Formula & System & Method & Remark & E$_{seg}$,FS (substitutional site in bulk CoSi$_{2}$, solute on the CoSi$_{2}$ fracture surface, negative if favourable) [eV] \\
\hline
substitutional Cu at a Si site of the coincidence interface joining Si-terminated CoSi$_{2}$(111) to N-terminated wurtzite AlN(000$\bar{1}$) & one solute atom per 1.10 nm², matched at 9:13 surface cells, rotated by 13.9°, AlN strained by 0.7% and 0.7% & r2SCAN & not checked against measurements; an idealized interface, with no sites tried inside the AlN; the conductor would break within itself first & -0.34 \\
Si-site W at the coincidence heterointerface of CoSi$_{2}$(111) (Si termination) with TaN(0001) (WC prototype, N termination) & one solute atom per 0.86 nm², matched at 7:12 surface cells, rotated by 10.9°, TaN strained by -2.2% and -2.2% & r2SCAN & not checked against measurements; an idealized interface, with no sites tried inside the TaN; a lower structure may exist; the clean interface may be only metastable; the conductor would break within itself first; the fracture surfaces are metastable & -0.32 \\